bare Cu(111) versus amorphous SiO2 with 4.1 OH per nm², initial uptake of trimethylaluminium after the inhibitor acetic acid (100 Pa; a full layer wherever it stays), precursor at 10 Pa by transition-state theory on r2SCAN+rVV10 (no better than guessing on published processes) (remark: this method missed its lab check on sticking probabilities; first steps on ideal surfaces, not a film's selectivity; one patch of a glass that a learned potential made; the slab has a lower form; this approach missed its lab check on selectivity; uptake on Cu(111) is rough; uptake on SiO2 may be too low) -> decadic logarithm of the uptake rate ratio r(Cu(111))/r(SiO₂) at 250 °C 0.6